Simulation summary

Crystal; Symmetry; System; Functional; Result
W2SiGe; Cmmm; keeping the Ti2SiGe lattice; r2SCAN meta-GGA; "DOS near E_F (about ±0.2 eV) 0.718 states/eV per atom; average electron speed at the Fermi level 5.779 10⁵ m/s"
Y4ScAl5; P4/mmm; -; AM05; DOS near E_F (about ±0.2 eV) 0.408 states/eV per atom
NbVW; P3m1; -; DFT (PBEsol); "DOS near E_F (about ±0.2 eV) 1.085 states/eV per atom; average electron speed at the Fermi level 3.838 10⁵ m/s; isotropic shear modulus μ (Hill approximation) 55.03 GPa; Young's modulus (Voigt–Reuss–Hill average) 152.8 GPa; elastic modulus C11 295.2 GPa; elastic modulus C12 193.3 GPa"
MoP; Cmcm; -; r²SCAN+rVV10; "DOS near E_F (about ±0.2 eV) 0.570 states/eV per atom; average electron speed at the Fermi level 5.366 10⁵ m/s"
HfNbRuZn; I4/mmm; strained +3.38% in shear between [001] and [110]; r2SCAN meta-GGA; "DOS near E_F (about ±0.2 eV) 0.679 states/eV per atom; strain energy per atom 3.609 meV/atom; shear stress component 2.165 GPa"
LaYZn2In2; P-3m1; -; WC; DOS near E_F (about ±0.2 eV) 0.618 states/eV per atom
AuPd5As; P4/mmm; -; LDA+SOC; DOS near E_F (about ±0.2 eV) 0.499 states/eV per atom
Ca2InCuP2; P-6m2; -; DFT-LDA; DOS near E_F (about ±0.2 eV) 0.466 states/eV per atom
Pt3Cu2; R-3m; external pressure of 16 GPa; DFT (PBEsol); DOS near E_F (about ±0.2 eV) 0.777 states/eV per atom
Ta2NbGe2; P4/mbm; -; r2SCAN meta-GGA; "DOS near E_F (about ±0.2 eV) 0.512 states/eV per atom; isotropic shear modulus μ (Hill approximation) 94.22 GPa; Young's modulus (Voigt–Reuss–Hill average) 244.0 GPa; elastic modulus C11 292.1 GPa; elastic modulus C12 163.8 GPa; elastic modulus C13 146.3 GPa"
TaW2Mo; Pm; -; DFT (PBEsol); "DOS near E_F (about ±0.2 eV) 0.383 states/eV per atom; average electron speed at the Fermi level 7.674 10⁵ m/s; isotropic shear modulus μ (Hill approximation) 126.6 GPa; Young's modulus (Voigt–Reuss–Hill average) 330.6 GPa; direction-averaged Drude plasma frequency 6.757 eV; orientation-averaged ρλ product 9.870 10⁻¹⁶ Ω m²"
ScPtPdZn; I-4m2; -; HSE06 hybrid DFT; "DOS near E_F (about ±0.2 eV) 0.279 states/eV per atom; average electron speed at the Fermi level 7.591 10⁵ m/s"
V2NbNi; P4/mmm; -; MS0; "DOS near E_F (about ±0.2 eV) 1.364 states/eV per atom; average electron speed at the Fermi level 2.453 10⁵ m/s"
NiAs-type SnCu; -; -; MS-B86bl; "DOS near E_F (about ±0.2 eV) 0.324 states/eV per atom; average electron speed at the Fermi level 11.71 10⁵ m/s"
Ba2Zn3; P-3m1; -; LDA (VWN); DOS near E_F (about ±0.2 eV) 0.855 states/eV per atom
HfTiNb2Ge2; I4mm; -; OFR2; DOS near E_F (about ±0.2 eV) 0.517 states/eV per atom